HSE06 predicts that the (110) surface plane of VFeGa in I4mm, no. 107 (14.1 Å thin film) has a work function of 4.6 eV.

LDA predicts that bromine at the fluorine position in a sheet of TiF (site fraction 1/18) (remark: doubtful) has a work function of 4.5 eV.

r2SCAN gives a free-standing 2D crystal of TaSn2S6 in C2/m, no. 12 (2L) a work function of 5.6 eV.

r2SCAN gives the (111) surface of RhIn2 in Fm-3m (10.9 Å film) a work function of 4.1 eV.